compound & space group & case & method & remark & result \\
\hline
Ti₆CuHgC₃Bi(0001) slab & R3m & - & the study of adsorption in HSE06 (starting from r2SCAN's structures) & on one of two sides that nearly tie & hybrid-DFT (HSE06) adsorption energy for *H -1.00 eV \\
Hg₂GeTe₃Se & P-4 & - & r2SCAN & - & mean atomic volume 32.0 Å³/atom \\
RhAlSb & F-43m & - & PBEsol & - & mean atomic volume 18.7 Å³/atom \\
ScTiC₂ & I4₁/amd & - & r2SCAN & - & magnetic moment 0.00 μ_B/atom \\
Fe2CoRu & Fm-3m & - & r2SCAN & - & mean atomic volume 12.4 Å³/atom \\
TaMo₂Te₅I & Pmmn & orbitals: I Mo Ta Te & r2SCAN+rVV10 & - & Mo d character at the conduction band minimum of the free-standing monolayer 71 %; proportion of tantalum s states at the bottom of the conduction band of a free-standing single layer 2 %; Ta d character at the conduction band minimum of the free-standing monolayer 8 %; proportion of tellurium s states at the bottom of the conduction band of a free-standing single layer 0.00 %; Te p contribution to the monolayer conduction band minimum 13 % \\
CuCo₂O₃(OH) & P2₁/m & - & r2SCAN+U & - & magnetic moment 0.00 μ_B/atom \\
TiAg₂Al₂(010) slab & Cmmm & slab: large & r2SCAN & - & Ead of F using r²SCAN -0.41 eV \\
BaPt & Fm-3m & - & the study of doping limits (r2SCAN, against HSE06's band edges) & - & lowest Fermi level attainable by p-type doping, referenced to the VBM 1.26 eV; EC − EF at the n-type doping limit -1.43 eV \\
Cs2Cd3TeS3 & Pna21 & - & r2SCAN+rVV10 & - & D_calc 4.88 g/cc; ΔE vs. competing phases 17 meV per atom; E_coh per atom 2.92 eV atom⁻¹ \\
Ba₄Zn₄Ge₁₉(10-10) slab & R3c & - & r2SCAN & may be polar & surface energy per unit area 0.73 J/m² \\
PbCu₄Au₃O₁₂(100) slab & P2 & - & r2SCAN & - & surface energy per unit area 1.14 J/m² \\
Sr₂TeBr₂ & P-3m1 & - & r2SCAN+rVV10 & - & G-modulus 12 GPa; modulus of elasticity 31 GPa \\
Cs2Pd9Pt4Rh2Te30 & P-31m & (0001) surface, slab: large & RPBE & - & OH adsorption energy using the revised PBE functional of Hammer, Hansen and Nørskov 0.53 eV \\
Fe3Co4Al & R-3m & - & r2SCAN & - & root mean square Fermi velocity 9.87 10⁵ m/s; plasma frequency along the a axis 5.93 eV; plasma frequency along the b axis 5.93 eV; c-axis plasma frequency 5.64 eV \\
rutile MgF2 & P42/mnm & (110) surface & r2SCAN & - & energy of adsorption of CO using the density functional chosen for this attempt -0.44 eV; intramolecular bond distance in adsorbed CO 1.120 angstrom \\